Simulation summary

| Crystal | Symmetry | System | Functional | Remark | Substitution energy [eV] |
|---|---|---|---|---|---|
| WSn3S4Se4 | R3m | P_S (next to 3 Sn), 1 in 8 | LDA+SOC | - | 1.55 |
| Ru5Rh2Al7 | P2/m | Si_Al (site 3 of 4), 1 in 14 | PET-OMAD-S (machine-learned potential) | - | -0.46 |
| CaNi2Cu4 | I4/mmm | Al_Ni, 1 in 8 | r²SCAN | - | -1.25 |
| GaAl3As4 | R3m | Sn_Al (site 4 of 6), 1 in 18 | r²SCAN | - | 2.17 |
| Ta4Cr3 | Cmmm | vanadium-for-Ta substitution (15-fold site), 1 in 16 | GGA-PBEsol | - | 0.60 |
| Pd25Ge9 | P-3 | Si_Ge (8-fold site), 1 in 9 | HSE | doubtful: it includes the strain energy of another functional's geometry | -0.53 |
| BaAlBO3F2 | P-62c | P_O, 1 in 18 | HSE | - | 7.71 |
| Au2Ag3In2 | C2/m | Pd_Ag (next to 5 Ag, 4 Au and 3 In), 1 in 12 | HSE | doubtful: it includes the strain energy of another functional's geometry | -0.77 |
| Cd3SSe2 | Cc | As_S, 1 in 6 | PET-OMat-S (machine-learned potential) | - | 1.79 |
| L12 VPd3 | - | Mg_Pd, 1 in 24 | MACE-MPA-0 (machine-learned potential) | - | -0.05 |
| ScRh3B4 | P63/m | Y_Sc, 1 in 4 | HSE | - | 0.86 |
| Ga3AlP2Sb2 | Cmm2 | B_Ga (site 2 of 2), 1 in 12 | DFT-LDA | doubtful: it includes the strain energy of another functional's geometry | 1.40 |
| Ba2MgZn3Si4 | P-4m2 | K_Ba, 1 in 8 | SevenNet-0 (machine-learned potential) | - | 1.48 |
| BeTe | P42/mnm | I substituting for Te, 1 in 16 | OFR2 | - | 1.89 |
| Cd4AsSe2I | I-42m | Sb_Se, 1 in 8 | GGA-PBEsol | - | 1.94 |
| NpP | Fm-3m | Hf substituting for Np, 1 in 16 | DFT-LDA | - | -1.98 |